{"formula": "α-cristobalite SiO₂(101) surface with 4.9 single silanol groups per nm²", "case": "band of the Ta-O stretch of OH bonded to Ta (mixed with the bend of OH bonded to Ta; the higher in wavenumber of 2 such; one mode per cell) at the reacting site before the step Ta-O-H* + HfCl4 → Ta-O-HfCl3* + HCl (earlier: TaCl5 binds at O-H and loses Cl as HCl, then H2O replaces the grafted group's Cl with OH, releasing HCl (four times)), supercell cross-section 1.6 nm²", "xc": "PBEsol", "remark": "not checked against measurements", "infrared intensity per cell for polarization perpendicular to the surface [km/mol]": 39}
{"formula": "β-phase Si₃N₄ (0001) surface with areal densities of 6.0 NH₂/nm² and 6.0 NH/nm²", "case": "band of the Si-Cl stretch of Cl bonded to Si (one mode per cell) at the reacting site after the step N-H* + SiMe3Cl → N-SiMe2Cl* + CH4, supercell cross-section 1.5 nm²", "xc": "PBEsol", "remark": "not checked against measurements; the product may have lower forms; less sure, as it couples to atoms that were held; rough, from few k-points", "integrated IR absorption intensity per cell, summed over both in-plane polarisations [km/mol]": 88}
{"formula": "NH₂/H-terminated AlN(101̄0) (one NH₂ on each surface Al, one H on each surface N)", "case": "band of the antisymmetric N-H stretch of weakly hydrogen-bonded NH2 bonded to Hf (one mode per cell) at the reacting site before the step N-H* + N-Hf(NH2)3* → (N)2Hf(NH2)2* + NH3 (earlier: HfCl4 binds at N-H and loses Cl as HCl, then NH3 replaces the grafted group's Cl with NH2, releasing HCl (three times)), supercell cross-section 0.9 nm²", "xc": "rev-vdW-DF2", "remark": "not checked against measurements", "infrared intensity per cell for polarization perpendicular to the surface [km/mol]": 3.7}
{"formula": "otherwise H-covered Si(110)", "case": "band of the wag of SiH2 bonded to Cl and Ge (one mode per cell) at the reacting site after the step SiH2Cl2(g) → SiH2Cl* + Cl* (at two bonded surface atoms (bare Si and bare Ge)), 1.3 nm² cell", "xc": "r2SCAN+rVV10", "remark": "not checked against measurements; the product may have lower forms", "infrared intensity per cell for polarization perpendicular to the surface [km/mol]": 92}